Bi₂Ge₂Te₅ (space group R3m) | r2SCAN + SOC (remark: The undoped crystal's own electrons and holes change the coefficient by 10 μV/K or more up to 10¹⁹ per cm³ at 300 K, up to 10²⁰ at 600 K and up to 10²⁰ at 900 K, and the second set's often at heavier doping and lower temperature too. Those values, of which some even have their sign reversed, hang on the overlap, and on giving electrons and holes the same relaxation time. r2SCAN can close a real gap. HSE06 gives these bands no gap) | electrical conductivity per relaxation time σ/τ of the undoped material at room temperature: 4.8 ×10¹⁸ per Ω m s | electrical conductivity per relaxation time σ/τ of the undoped material at 600 K: 8.0 ×10¹⁸ per Ω m s | electrical conductivity per relaxation time σ/τ of the undoped material at 900 K: 11 ×10¹⁸ per Ω m s
beta-strontium disilicide | HSE06 + SOC | intrinsic electrical conductivity in the a direction divided by the relaxation time at room temperature: 370 ×10¹⁸ per Ω m s | intrinsic electrical conductivity in the a direction divided by the relaxation time at 600 K: 370 ×10¹⁸ per Ω m s | intrinsic electrical conductivity in the a direction divided by the relaxation time at 900 K: 380 ×10¹⁸ per Ω m s | ratio of c-axis electrical conductivity to relaxation time at room temperature without doping: 170 ×10¹⁸ per Ω m s | ratio of c-axis electrical conductivity to relaxation time at 600 K without doping: 170 ×10¹⁸ per Ω m s | ratio of c-axis electrical conductivity to relaxation time at 900 K without doping: 170 ×10¹⁸ per Ω m s
Cd₅TeSe₄ (space group P3m1) | HSE06 + SOC | intrinsic electrical conductivity in the a direction divided by the relaxation time at room temperature: 1.2e-05 ×10¹⁸ per Ω m s | intrinsic electrical conductivity in the a direction divided by the relaxation time at 600 K: 0.0078 ×10¹⁸ per Ω m s | intrinsic electrical conductivity in the a direction divided by the relaxation time at 900 K: 0.085 ×10¹⁸ per Ω m s
Sn3TeSeS (space group P21/m) | HSE06 + SOC | lowest principal conductivity over scattering time at room temperature without doping: 4.1e-05 ×10¹⁸ per Ω m s | lowest principal conductivity over scattering time at 600 K without doping: 0.024 ×10¹⁸ per Ω m s | lowest principal conductivity over scattering time at 900 K without doping: 0.27 ×10¹⁸ per Ω m s
Pt₃Ge (space group I4/mcm) | HSE06 + SOC | electrical conductivity per relaxation time σ/τ of the undoped material at room temperature: 29 ×10¹⁸ per Ω m s | electrical conductivity per relaxation time σ/τ of the undoped material at 600 K: 38 ×10¹⁸ per Ω m s | electrical conductivity per relaxation time σ/τ of the undoped material at 900 K: 50 ×10¹⁸ per Ω m s
SrSnSeS (space group Pmm2) | HSE06 + SOC | electrical conductivity per relaxation time σ/τ of the undoped material at room temperature: 0.00011 ×10¹⁸ per Ω m s | electrical conductivity per relaxation time σ/τ of the undoped material at 600 K: 0.028 ×10¹⁸ per Ω m s | electrical conductivity per relaxation time σ/τ of the undoped material at 900 K: 0.24 ×10¹⁸ per Ω m s
tetragonal lead(II,IV) oxide | r2SCAN + SOC | intrinsic electrical conductivity in the a direction divided by the relaxation time at 900 K: 0.00090 ×10¹⁸ per Ω m s | ratio of c-axis electrical conductivity to relaxation time at 900 K without doping: 0.00091 ×10¹⁸ per Ω m s
silver bismuthate (AgBiO₃) (space group R3̄) | r2SCAN + SOC (remark: The undoped crystal's own electrons and holes change the coefficient by 10 μV/K or more up to 10²¹ per cm³ at 300 K, up to 10²¹ at 600 K and up to 10²¹ at 900 K, and the second set's often at heavier doping and lower temperature too. Those values, of which some even have their sign reversed, hang on the overlap, and on giving electrons and holes the same relaxation time. r2SCAN can close a real gap. HSE06 gives these bands no gap) | intrinsic electrical conductivity in the a direction divided by the relaxation time at room temperature: 13 ×10¹⁸ per Ω m s | intrinsic electrical conductivity in the a direction divided by the relaxation time at 600 K: 21 ×10¹⁸ per Ω m s | intrinsic electrical conductivity in the a direction divided by the relaxation time at 900 K: 29 ×10¹⁸ per Ω m s | ratio of c-axis electrical conductivity to relaxation time at room temperature without doping: 12 ×10¹⁸ per Ω m s | ratio of c-axis electrical conductivity to relaxation time at 600 K without doping: 19 ×10¹⁸ per Ω m s | ratio of c-axis electrical conductivity to relaxation time at 900 K without doping: 26 ×10¹⁸ per Ω m s
Sr2Bi2O2Se3 (space group C2/m) | HSE06 + SOC | electrical conductivity per relaxation time σ/τ of the undoped material at 600 K: 4.7e-05 ×10¹⁸ per Ω m s | electrical conductivity per relaxation time σ/τ of the undoped material at 900 K: 0.0050 ×10¹⁸ per Ω m s
Cs₂PSe₅ (space group P1̄) | r2SCAN + SOC | electrical conductivity per relaxation time σ/τ of the undoped material at 900 K: 0.00017 ×10¹⁸ per Ω m s
BaAg₂SiSe₂S₂ (space group C2) | HSE06 + SOC | electrical conductivity per relaxation time σ/τ of the undoped material at 900 K: 0.00015 ×10¹⁸ per Ω m s
MgGaAlTe₃Se (space group P1) | r2SCAN + SOC | σ/τ in the direction of maximum conductivity at zero doping and T = 900 K: 0.00012 ×10¹⁸ per Ω m s | undoped conductivity-to-relaxation-time ratio in the second most conductive principal direction at 900 K: 0.00011 ×10¹⁸ per Ω m s | lowest principal conductivity over scattering time at 900 K without doping: 8e-05 ×10¹⁸ per Ω m s